Relaxed structures from a DFT study of Si on C's site near the interface of nitrided SiO2 on the polar faces of 4H-SiC

They can include metastable forms and reference structures, such as a clean host or a free molecule. Learned potentials proposed many of the starting structures, and made any amorphous part.

A periodic cell (C82H3N13O62Si123, charge -2), relaxed in r2SCAN:
283
Lattice="11.0972 0 0 -0.4268 11.089 0 -0.4669 -0.38 26.8402" pbc="T T T"
C 7.996 0.706 0.534
C 2.04 2.065 0.708
C 3.301 7.295 0.691
C 0.223 7.954 0.687
C 10.143 2.944 0.79
C 6.351 6.52 0.751
N 5.021 1.381 0.912
C 1.231 5.063 0.851
N 8.392 8.789 0.876
N 5.422 9.567 0.855
N 2.467 10.252 0.929
N 10.559 10.974 0.885
N 7.11 3.612 0.96
N 4.211 4.289 0.959
N 9.267 5.828 0.995
Si 9.743 1.138 1.302
Si 6.696 1.906 1.349
Si 5.043 7.856 1.283
Si 2.011 8.555 1.334
Si 10.062 9.293 1.297
Si 7.12 10.008 1.251
Si 1.593 0.327 1.356
Si 3.775 2.593 1.358
Si 0.779 3.338 1.421
Si 8.792 4.14 1.43
Si 5.859 4.78 1.435
Si 2.961 5.518 1.421
Si 8.065 7.079 1.398
Si 4.157 10.76 1.358
Si -0.141 6.254 1.465
C 1.598 0.379 3.237
C 9.703 1.135 3.199
C 6.732 1.858 3.23
C 3.734 2.594 3.246
C 5.014 7.774 3.191
C 2.013 8.498 3.221
C 10.146 9.24 3.2
C 7.15 10.029 3.172
C 4.164 10.734 3.237
C 0.766 3.337 3.28
C 8.851 4.09 3.288
C 5.876 4.83 3.293
C 2.903 5.565 3.282
C -0.099 6.289 3.307
C 8 7.058 3.267
Si 8.859 10.488 3.843
Si 6.301 0.14 3.872
Si 3.309 0.871 3.886
Si 0.32 1.607 3.878
Si 8.429 2.354 3.886
Si 5.449 3.09 3.895
Si 2.475 3.831 3.909
Si 10.567 4.563 3.919
Si 7.578 5.33 3.922
Si 4.603 6.063 3.905
Si 1.612 6.787 3.906
Si 9.711 7.539 3.905
Si 6.721 8.297 3.86
Si 3.732 9.006 3.863
Si 0.743 9.739 3.872
C 8.863 10.478 5.739
C 6.309 0.135 5.762
C 3.317 0.872 5.768
C 0.325 1.608 5.758
C 8.44 2.349 5.771
C 5.462 3.091 5.772
C 2.474 3.834 5.783
C 10.573 4.569 5.786
C 7.584 5.324 5.794
C 4.604 6.06 5.784
C 1.613 6.787 5.786
C 9.715 7.535 5.782
C 6.721 8.279 5.761
C 3.737 9.001 5.759
C 0.752 9.735 5.758
Si 1.605 0.372 6.39
Si 9.719 1.107 6.393
Si 6.737 1.856 6.412
Si 3.758 2.599 6.405
Si 0.76 3.337 6.402
Si 8.861 4.082 6.408
Si 5.879 4.82 6.421
Si 2.9 5.561 6.42
Si -0.101 6.3 6.413
Si 8.009 7.048 6.424
Si 5.019 7.781 6.419
Si 2.032 8.51 6.42
Si 10.144 9.258 6.411
Si 7.159 9.994 6.406
Si 4.175 10.729 6.399
C 1.612 0.37 8.251
C 9.725 1.097 8.261
C 6.742 1.857 8.29
C 3.772 2.603 8.267
C 0.764 3.34 8.265
C 8.861 4.083 8.269
C 5.88 4.816 8.296
C 2.904 5.561 8.291
C -0.101 6.301 8.277
C 8.018 7.042 8.306
C 5.021 7.771 8.3
C 2.03 8.51 8.303
C 10.148 9.259 8.289
C 7.165 9.986 8.29
C 4.185 10.727 8.272
Si -0.08 -0.116 8.947
Si 8.022 0.621 8.934
Si 5.032 1.361 8.934
Si 2.067 2.089 8.871
Si 10.131 2.83 8.868
Si 7.166 3.586 8.934
Si 1.191 5.088 8.907
Si 9.305 5.797 8.943
Si 6.308 6.539 8.943
Si 5.455 9.491 8.939
Si 2.474 10.248 8.915
Si 4.175 4.325 8.951
Si 3.311 7.281 8.967
Si 0.308 8.018 8.955
Si 8.455 8.768 8.961
C 2.089 2.088 10.698
C 10.127 2.819 10.705
C -0.059 -0.11 10.838
C 8.028 0.618 10.815
C 5.037 1.358 10.82
C 7.178 3.585 10.817
C 4.181 4.331 10.847
C 1.193 5.094 10.765
C 9.316 5.783 10.835
C 6.318 6.53 10.82
C 0.288 8.008 10.842
C 5.457 9.471 10.823
C 2.487 10.265 10.771
C 3.298 7.281 10.879
C 8.468 8.769 10.853
Si 0.773 3.309 11.184
Si 9.756 1.123 11.447
Si 6.745 1.859 11.439
Si 8.913 4.04 11.442
Si 8.037 7.029 11.448
Si 1.983 8.58 11.421
Si 1.662 0.409 11.489
Si 3.738 2.592 11.459
Si 5.902 4.809 11.473
Si 2.868 5.54 11.515
Si -0.08 6.264 11.533
Si 5.028 7.74 11.481
Si 7.159 9.983 11.456
Si 4.185 10.709 11.463
Si 10.183 9.286 11.577
C 0.761 3.232 12.901
C 1.742 0.43 13.307
C 9.753 1.122 13.321
C 6.748 1.876 13.304
C 8.943 4 13.347
C 8.055 6.996 13.303
C 7.137 9.98 13.328
C 3.762 2.592 13.355
C 5.948 4.8 13.38
C 2.861 5.461 13.438
C 5.089 7.66 13.362
C 4.255 10.713 13.352
C -0.119 6.165 13.501
C 10.128 9.272 13.506
Si 1.759 8.879 13.666
Si 6.318 0.163 13.929
Si 3.371 0.84 13.938
Si 8.467 2.317 13.913
Si 2.247 3.661 13.887
Si -0.326 4.284 13.911
Si 7.704 5.272 13.916
Si 6.779 8.216 13.948
Si 0.442 1.626 13.989
Si 5.465 3.104 13.974
Si 4.596 5.936 14.036
Si 9.707 7.542 14.013
Si 3.949 8.957 14.027
Si 8.819 10.517 13.957
Si 1.571 6.635 14.188
C 0.81 3.225 15.214
N 1.518 9.451 15.342
Si 0.038 10.335 15.274
H 6.75 8.218 15.426
O 3.623 0.956 15.592
O 8.415 2.168 15.563
O 7.951 5.302 15.552
O 8.416 10.673 15.59
N 6.283 0.415 15.683
O 4.609 5.665 15.688
N 9.399 7.649 15.717
O 3.972 8.619 15.672
N 5.385 3.084 15.751
N 1.733 6.706 15.972
Si 7.888 0.757 16.191
Si 2.452 8.321 16.226
Si 5.025 1.446 16.258
H 0.823 3.239 16.306
Si 8.991 6.169 16.438
Si 4.991 4.463 16.72
O 10.417 5.417 16.745
Si 10.138 8.81 16.796
Si 0.609 6.336 17.211
O 0.011 7.786 17.691
O 7.899 0.881 17.779
O 3.852 3.888 17.789
O 6.045 5.124 17.79
O 8.258 6.545 17.805
O 2.613 8.476 17.82
O 4.854 1.477 17.887
O 9.302 9.38 18.141
Si 6.867 6.286 18.543
O 0.336 0.259 18.65
Si 3.904 2.536 18.689
O 1.128 5.727 18.658
O 6.043 7.68 18.671
O 2.416 1.91 18.863
Si 7.637 0.451 19.292
Si 9.891 10.334 19.288
Si 2.525 8.835 19.364
O 6.126 10.323 19.386
Si 1.683 0.626 19.48
O 2.193 10.407 19.524
Si 5.603 8.812 19.737
O 9.081 0.063 19.893
O 7.375 5.82 20.008
O 4.014 8.711 19.983
O 7.295 1.805 20.115
Si 0.655 6.431 20.05
O 1.451 7.868 20.125
O 4.484 2.752 20.189
O 10.109 6.264 20.168
O -0.502 9.728 20.661
Si 8.772 5.554 20.78
O 8.879 3.919 20.906
O 1.243 0.872 21.042
O 6.253 8.405 21.164
Si 7.828 2.75 21.326
O 1.16 5.677 21.407
Si 5.044 2.62 21.69
Si 0.13 10.698 21.816
O 6.443 3.43 21.86
O 5.406 1.098 22.145
O 7.61 10.396 22.144
O 8.566 6.171 22.255
O 8.524 1.848 22.491
Si 6.601 9.199 22.507
O 3.909 3.124 22.717
O 10.496 0.134 22.796
O 1.231 9.982 22.775
Si 8.925 0.356 22.98
Si 1.263 5.801 23.002
O 5.305 9.836 23.231
O 2.332 6.929 23.441
Si 5.269 0.262 23.521
Si 7.713 6.628 23.52
O 7.303 8.178 23.507
O 1.787 4.392 23.573
O 6.388 5.709 23.668
O -0.124 6.161 23.738
O 3.709 0.244 23.867
Si 3.151 3.674 24.02
Si 2.017 10.384 24.136
O 8.583 0.018 24.547
O 4.181 4.689 24.748
O 4.579 7.33 24.673
O 6.123 0.892 24.77
Si 5.278 5.869 24.819
O 8.616 6.542 24.842
Si 2.982 7.54 24.777
O 2.553 9.074 24.892
O 1.498 0.14 25.128
O 2.641 2.542 25.058
Si 10.112 6.062 25.104
O -0.053 2.169 25.202
O 8.271 2.374 25.342
O 9.981 4.473 25.447
Si 7.588 0.877 25.506
Si 1.422 1.662 25.681
Si 9.735 2.917 25.817
O 2.532 6.723 26.111
O -0.282 7.153 26.116
O 6.11 5.864 26.196
H 0.807 4.691 26.601

A periodic cell (C82H3N13O62Si123, charge -2), relaxed in r2SCAN:
283
Lattice="11.0972 0 0 -0.4268 11.089 0 -0.4669 -0.38 26.8402" pbc="T T T"
C 7.985 0.699 0.537
C 2.021 2.059 0.713
C 3.29 7.287 0.7
C 0.209 7.951 0.693
C 10.127 2.944 0.792
C 6.341 6.521 0.76
N 5.006 1.383 0.91
C 1.216 5.057 0.855
N 8.374 8.791 0.88
N 5.402 9.564 0.85
N 2.45 10.248 0.932
N 10.542 10.972 0.895
N 7.089 3.609 0.957
N 4.193 4.287 0.967
N 9.254 5.824 0.995
Si 7.096 10.015 1.247
Si 9.722 1.145 1.305
Si 5.026 7.858 1.279
Si 1.996 8.549 1.334
Si 10.047 9.288 1.299
Si 1.577 0.322 1.365
Si 6.688 1.899 1.354
Si 3.757 2.586 1.36
Si 0.76 3.335 1.418
Si 8.775 4.128 1.433
Si 5.845 4.779 1.434
Si 2.941 5.517 1.426
Si 8.055 7.08 1.404
Si 4.144 10.761 1.363
Si -0.154 6.248 1.47
C 1.583 0.381 3.244
C 9.683 1.133 3.206
C 6.711 1.86 3.24
C 4.997 7.774 3.193
C 1.995 8.499 3.227
C 10.128 9.236 3.204
C 7.133 10.032 3.175
C 4.149 10.733 3.245
C 3.716 2.591 3.25
C 0.747 3.332 3.284
C 8.833 4.088 3.296
C 5.861 4.828 3.296
C 2.884 5.563 3.289
C -0.117 6.287 3.316
C 7.981 7.056 3.271
Si 8.846 10.485 3.839
Si 6.282 0.142 3.86
Si 3.293 0.868 3.877
Si 0.302 1.597 3.876
Si 8.41 2.354 3.871
Si 5.429 3.091 3.893
Si 2.46 3.825 3.903
Si 10.547 4.561 3.91
Si 7.563 5.33 3.912
Si 4.59 6.059 3.897
Si 1.594 6.786 3.89
Si 9.691 7.538 3.895
Si 6.711 8.298 3.851
Si 3.714 9.009 3.851
Si 0.723 9.743 3.864
C 8.847 10.48 5.744
C 6.292 0.134 5.768
C 3.302 0.869 5.777
C 0.309 1.606 5.767
C 8.424 2.347 5.774
C 5.443 3.09 5.784
C 2.458 3.826 5.786
C 10.559 4.561 5.79
C 7.569 5.321 5.798
C 4.592 6.059 5.785
C 1.599 6.784 5.785
C 9.7 7.533 5.784
C 6.712 8.28 5.758
C 3.726 8.999 5.761
C 0.738 9.733 5.763
Si 1.589 0.371 6.381
Si 9.702 1.107 6.385
Si 6.72 1.856 6.404
Si 3.738 2.595 6.404
Si 0.746 3.331 6.396
Si 8.845 4.08 6.397
Si 5.863 4.822 6.414
Si 2.887 5.553 6.397
Si -0.117 6.295 6.391
Si 7.992 7.048 6.41
Si 5.014 7.782 6.398
Si 2.02 8.508 6.4
Si 10.124 9.26 6.393
Si 7.143 9.995 6.394
Si 4.159 10.727 6.392
C 1.59 0.373 8.262
C 9.702 1.105 8.272
C 6.719 1.863 8.299
C 3.744 2.6 8.288
C 0.747 3.338 8.284
C 8.84 4.087 8.274
C 5.86 4.822 8.308
C 2.89 5.551 8.276
C -0.122 6.297 8.266
C 7.997 7.045 8.309
C 5.018 7.779 8.289
C 2.019 8.51 8.304
C 10.123 9.268 8.285
C 7.139 9.995 8.296
C 4.162 10.729 8.287
Si -0.104 -0.105 8.932
Si 7.997 0.628 8.93
Si 5.013 1.365 8.934
Si 2.042 2.084 8.887
Si 10.108 2.839 8.866
Si 7.144 3.593 8.929
Si 4.157 4.324 8.946
Si 1.177 5.094 8.888
Si 9.283 5.802 8.928
Si 6.29 6.548 8.943
Si 3.323 7.263 8.913
Si 0.28 8.017 8.904
Si 8.424 8.775 8.937
Si 5.433 9.496 8.94
Si 2.449 10.256 8.908
C 10.101 2.84 10.718
C -0.093 -0.093 10.849
C 8 0.635 10.827
C 5.012 1.365 10.832
C 2.051 2.077 10.751
C 7.151 3.602 10.824
C 1.181 5.11 10.758
C 9.291 5.799 10.834
C 6.297 6.551 10.846
C 3.331 7.244 10.802
C 0.256 8.013 10.791
C 8.428 8.786 10.839
C 5.426 9.488 10.849
C 2.448 10.264 10.802
C 4.16 4.325 10.861
Si 0.744 3.339 11.165
Si 2.005 8.495 11.226
Si 9.717 1.152 11.442
Si 6.718 1.878 11.439
Si 8.877 4.061 11.439
Si 8.019 7.05 11.445
Si 1.613 0.401 11.516
Si 3.715 2.588 11.467
Si 5.88 4.824 11.478
Si 2.856 5.54 11.501
Si -0.1 6.279 11.497
Si 5.005 7.759 11.502
Si 10.136 9.284 11.493
Si 7.131 10.006 11.455
Si 4.15 10.726 11.475
C 0.738 3.334 12.892
C 9.724 1.179 13.34
C 6.705 1.901 13.312
C 8.047 7.052 13.316
C 7.113 10.021 13.346
C 3.709 2.591 13.377
C 8.902 4.042 13.359
C 5.923 4.828 13.398
C 5.062 7.706 13.448
Si 1.948 8.478 13.386
C 10.072 9.332 13.431
C 4.193 10.748 13.382
C 1.585 0.49 13.526
C 2.862 5.436 13.457
C -0.143 6.206 13.476
Si 6.286 0.194 13.945
Si 0.345 1.854 13.934
Si 8.414 2.364 13.921
Si 2.236 3.696 13.9
Si -0.388 4.368 13.903
Si 7.68 5.327 13.927
Si 3.348 0.885 14.008
Si 5.431 3.128 13.988
Si 9.712 7.578 13.986
Si 6.77 8.258 13.978
Si 8.789 10.57 13.958
Si 4.581 5.957 14.068
Si 3.911 9.035 14.077
Si 1.543 6.501 14.247
Si 0.575 9.937 14.25
C 0.735 3.309 15.215
H 6.785 8.273 15.462
O 3.638 0.965 15.65
O 8.393 2.204 15.572
O 7.954 5.434 15.554
O 8.541 10.744 15.603
N 6.309 0.421 15.701
O 4.582 5.695 15.721
N 9.547 7.736 15.714
O 3.578 8.912 15.707
N 5.378 3.105 15.76
N 1.622 6.701 16.004
N 0.729 9.439 15.98
Si 7.925 0.772 16.202
Si 5.058 1.466 16.294
H 0.718 3.283 16.305
Si 2.151 8.389 16.328
Si 8.985 6.291 16.459
Si 5.009 4.49 16.738
O 10.325 5.397 16.813
Si -0.63 8.731 16.793
Si 0.578 6.207 17.294
O 7.916 0.884 17.788
O 3.897 3.924 17.829
O 6.109 5.146 17.754
O 8.194 6.769 17.762
O -0.014 7.635 17.838
O 4.913 1.518 17.919
O 2.558 8.341 17.884
O 9.677 9.629 17.896
Si 6.855 6.342 18.538
Si 3.98 2.58 18.744
O 1.137 5.607 18.715
O 5.929 7.666 18.704
O 0.274 0.606 18.804
O 2.502 1.958 18.941
Si 9.978 10.458 19.241
Si 7.606 0.401 19.284
O 6.033 10.333 19.333
Si 2.456 8.822 19.398
O 2.064 10.393 19.393
Si 1.71 0.713 19.552
O 8.998 -0.18 19.828
Si 5.528 8.833 19.754
O 7.415 5.823 19.958
O 3.942 8.779 20.03
O 7.358 1.748 20.142
Si 0.66 6.369 20.097
O 4.582 2.805 20.221
O 10.116 6.23 20.175
O 1.429 7.821 20.175
O -0.406 9.803 20.582
Si 8.776 5.524 20.781
O 8.891 3.893 20.877
O 6.231 8.44 21.15
O 1.394 0.866 21.15
Si 7.874 2.713 21.349
O 1.161 5.619 21.443
Si 5.085 2.623 21.743
Si 0.191 10.684 21.833
O 6.505 3.397 21.905
O 5.411 1.085 22.156
O 8.543 6.13 22.248
O 7.595 10.41 22.163
O 8.605 1.831 22.496
Si 6.596 9.2 22.513
O 3.936 3.132 22.743
O 10.511 0.075 22.771
O 1.249 9.92 22.793
Si 8.95 0.331 23.008
Si 1.26 5.779 23.042
O 5.294 9.816 23.236
Si 5.27 0.245 23.537
Si 7.704 6.604 23.523
O 2.316 6.926 23.45
O 7.312 8.158 23.472
O 1.797 4.377 23.608
O 6.374 5.695 23.668
O -0.138 6.141 23.745
O 3.707 0.231 23.864
Si 3.161 3.657 24.057
Si 2.024 10.365 24.158
O 8.607 0 24.567
O 4.572 7.312 24.659
O 6.14 0.87 24.766
O 4.188 4.67 24.781
Si 5.276 5.859 24.836
O 8.608 6.531 24.835
Si 2.979 7.526 24.792
O 2.571 9.065 24.915
O 1.487 0.13 25.116
O 2.642 2.51 25.064
Si 10.1 6.048 25.122
O -0.062 2.152 25.189
O 8.271 2.358 25.333
O 9.969 4.459 25.441
Si 7.599 0.861 25.527
Si 1.407 1.648 25.693
Si 9.732 2.903 25.826
O 2.522 6.705 26.114
O -0.297 7.149 26.116
O 6.115 5.879 26.201
H 0.796 4.686 26.605

A periodic cell (C82H3N13O62Si123, charge +2), relaxed in r2SCAN:
283
Lattice="11.0972 0 0 -0.4268 11.089 0 -0.4669 -0.38 26.8402" pbc="T T T"
C 7.981 0.69 0.538
C 2.026 2.045 0.706
C 3.285 7.278 0.696
C 0.208 7.937 0.691
C 10.129 2.925 0.785
C 6.345 6.5 0.752
N 5.006 1.362 0.915
C 1.217 5.043 0.852
N 8.377 8.771 0.879
N 5.407 9.55 0.855
N 2.451 10.233 0.933
N 10.543 10.956 0.888
N 7.097 3.592 0.964
N 4.197 4.268 0.965
N 9.254 5.809 1.001
Si 7.104 9.993 1.232
Si 1.577 0.309 1.339
Si 9.728 1.122 1.287
Si 6.681 1.887 1.338
Si 3.759 2.572 1.342
Si 5.031 7.837 1.263
Si 1.995 8.537 1.326
Si 10.047 9.275 1.283
Si 4.141 10.742 1.34
Si 0.764 3.316 1.407
Si 8.779 4.12 1.414
Si 5.845 4.761 1.422
Si 2.948 5.498 1.409
Si 8.054 7.061 1.389
Si -0.154 6.234 1.454
C 1.582 0.361 3.237
C 9.687 1.118 3.2
C 6.713 1.84 3.234
C 3.718 2.573 3.247
C 5 7.753 3.186
C 1.997 8.48 3.224
C 10.128 9.223 3.202
C 7.132 10.011 3.17
C 4.147 10.715 3.235
C 0.75 3.315 3.28
C 8.836 4.07 3.288
C 5.861 4.808 3.295
C 2.888 5.543 3.283
C -0.113 6.266 3.309
C 7.987 7.037 3.269
Si 6.708 8.279 3.834
Si 3.718 8.987 3.837
Si 0.727 9.722 3.85
Si 8.84 10.472 3.819
Si 6.282 0.122 3.853
Si 3.292 0.851 3.867
Si 0.303 1.587 3.861
Si 8.411 2.336 3.869
Si 5.43 3.07 3.881
Si 2.458 3.807 3.891
Si 10.552 4.539 3.901
Si 7.563 5.309 3.903
Si 4.59 6.042 3.884
Si 1.598 6.765 3.885
Si 9.697 7.518 3.883
C 6.71 8.26 5.749
C 8.84 10.466 5.733
C 6.286 0.118 5.763
C 3.299 0.851 5.772
C 0.306 1.587 5.765
C 8.418 2.332 5.773
C 5.438 3.072 5.781
C 2.455 3.806 5.784
C 10.557 4.541 5.789
C 7.567 5.301 5.795
C 4.589 6.037 5.782
C 1.599 6.763 5.782
C 9.7 7.511 5.779
C 3.725 8.981 5.752
C 0.735 9.717 5.755
Si 1.589 0.352 6.362
Si 9.695 1.093 6.365
Si 6.713 1.84 6.389
Si 3.736 2.575 6.39
Si 0.745 3.311 6.384
Si 8.843 4.062 6.386
Si 5.863 4.8 6.4
Si 2.884 5.531 6.385
Si -0.115 6.272 6.377
Si 7.991 7.027 6.39
Si 5.013 7.76 6.377
Si 2.021 8.49 6.373
Si 10.119 9.242 6.361
Si 7.136 9.977 6.37
Si 4.154 10.707 6.372
C 1.594 0.349 8.261
C 9.697 1.09 8.265
C 6.715 1.842 8.295
C 3.744 2.575 8.29
C 0.75 3.312 8.287
C 8.845 4.066 8.278
C 5.866 4.795 8.307
C 2.889 5.52 8.279
C -0.113 6.269 8.268
C 7.999 7.02 8.3
C 5.021 7.75 8.274
C 2.021 8.482 8.283
C 10.115 9.246 8.256
C 7.134 9.969 8.279
C 4.158 10.703 8.282
Si 7.987 0.602 8.892
Si 5.012 1.336 8.917
Si 2.044 2.062 8.871
Si 10.114 2.823 8.853
Si 7.152 3.569 8.921
Si 4.166 4.297 8.932
Si 1.181 5.057 8.883
Si 9.287 5.785 8.91
Si 6.293 6.52 8.923
Si 3.325 7.237 8.878
Si 0.28 8.003 8.853
Si 8.418 8.75 8.905
Si 5.43 9.465 8.909
Si 2.45 10.216 8.876
Si -0.538 10.957 8.878
C 10.115 2.818 10.731
C 0.249 8.012 10.733
C -0.109 -0.122 10.803
C 7.976 0.599 10.801
C 5.01 1.323 10.832
C 2.056 2.043 10.767
C 7.177 3.572 10.838
C 1.189 5.059 10.798
C 9.308 5.79 10.839
C 6.303 6.517 10.84
C 3.332 7.22 10.771
C 8.415 8.76 10.816
C 5.417 9.448 10.825
C 2.448 10.201 10.807
C 4.177 4.294 10.863
Si 0.747 3.288 11.215
Si 1.997 8.436 11.219
Si 9.679 1.107 11.341
Si 1.606 0.332 11.401
Si 6.715 1.849 11.433
Si 3.741 2.561 11.449
Si 8.903 4.062 11.437
Si -0.076 6.306 11.428
Si 8.016 7.03 11.432
Si 10.107 9.265 11.442
Si 7.11 9.967 11.43
Si 5.903 4.793 11.477
Si 2.891 5.531 11.473
Si 5.008 7.722 11.47
Si 4.153 10.677 11.45
C 0.762 3.237 13.033
C 9.664 1.123 13.273
C 6.716 1.857 13.309
C 8.049 7.04 13.309
C 7.056 9.982 13.323
C 3.746 2.532 13.37
C 8.997 4.085 13.393
C 5.979 4.785 13.402
C 2.947 5.45 13.406
C 0.056 6.476 13.412
C 5.03 7.663 13.431
Si 1.651 8.022 13.375
C 10.008 9.352 13.378
C 4.099 10.624 13.356
C 1.594 0.342 13.483
Si 0.286 1.583 13.526
Si 8.428 2.372 13.933
Si 2.367 3.697 13.876
Si -0.271 4.476 13.943
Si 8.707 10.529 13.928
Si 6.233 0.13 13.958
Si 3.345 0.825 14.019
Si 5.473 3.09 14.013
Si 7.716 5.329 13.955
Si 9.687 7.636 13.992
Si 6.738 8.236 13.977
Si 3.768 8.867 14.035
Si 4.648 5.909 14.052
Si 0.534 9.782 14.191
Si 1.697 6.016 14.746
C 1.167 4.314 15.251
H 6.745 8.247 15.458
O 3.613 0.946 15.639
O 8.419 2.176 15.56
O 8.006 5.447 15.566
O 3.455 9.008 15.633
O 8.513 10.741 15.558
N 6.276 0.406 15.692
O 4.559 5.654 15.692
N 9.525 7.794 15.702
N 5.378 3.084 15.767
N 0.644 9.529 15.932
Si 7.897 0.755 16.215
N 1.702 6.897 16.201
Si 5.029 1.452 16.327
H 1.094 4.037 16.297
Si 2.088 8.604 16.432
Si 8.982 6.355 16.492
Si 5.028 4.485 16.762
Si 10.391 8.835 16.801
O 10.355 5.524 16.852
Si 0.565 6.352 17.423
O 6.14 5.183 17.714
O 7.869 0.886 17.783
O 3.915 3.934 17.835
O 8.174 6.851 17.758
O 4.856 1.511 17.933
O -0.044 7.791 17.865
O 2.485 8.777 17.95
O 9.596 9.741 17.872
Si 6.858 6.37 18.56
O 0.404 0.559 18.748
O 5.925 7.681 18.715
Si 3.987 2.613 18.802
O 1.148 5.72 18.783
O 2.497 2.052 19.044
Si 10.008 10.522 19.241
Si 7.624 0.451 19.326
O 6.097 10.339 19.379
Si 2.477 8.975 19.547
Si 1.715 0.807 19.678
O 9.069 -0.016 19.835
Si 5.566 8.842 19.795
O 2.182 10.547 19.754
O 7.452 5.822 19.942
O 7.361 1.817 20.14
O 3.982 8.777 20.061
O 4.652 2.86 20.235
O 10.136 6.298 20.215
Si 0.676 6.451 20.192
O 1.448 7.901 20.211
O -0.408 9.832 20.57
Si 8.798 5.561 20.811
O 8.929 3.934 20.914
O 1.201 0.996 21.213
O 6.26 8.411 21.178
Si 7.908 2.75 21.372
O 1.197 5.656 21.483
Si 5.127 2.663 21.772
Si 0.146 10.709 21.855
O 6.546 3.43 21.951
O 7.559 10.436 22.13
O 5.434 1.116 22.163
O 8.536 6.193 22.257
O 8.64 1.835 22.494
Si 6.59 9.214 22.531
O 10.472 -0.017 22.841
O 3.956 3.162 22.753
O 1.263 9.957 22.757
Si 8.924 0.322 23.004
Si 1.285 5.787 23.084
O 5.276 9.832 23.233
Si 5.257 0.263 23.529
Si 7.697 6.649 23.537
O 2.352 6.928 23.475
O 7.316 8.207 23.521
O 1.802 4.378 23.643
O 6.365 5.74 23.665
O 3.694 0.261 23.844
O -0.126 6.153 23.76
Si 3.177 3.667 24.07
Si 2.025 10.379 24.133
O 8.553 -0.011 24.56
O 6.099 0.884 24.789
O 4.19 4.688 24.809
Si 5.283 5.87 24.845
O 4.588 7.336 24.756
Si 2.992 7.552 24.81
O 8.602 6.539 24.851
O 2.574 9.088 24.91
O 1.487 0.127 25.115
O 2.665 2.516 25.085
Si 10.094 6.05 25.114
O -0.054 2.164 25.196
O 8.26 2.355 25.341
Si 7.567 0.865 25.508
O 9.961 4.463 25.457
Si 1.419 1.647 25.669
Si 9.726 2.902 25.804
O 2.495 6.726 26.125
O -0.298 7.136 26.13
O 6.144 5.84 26.208
H 0.791 4.671 26.601
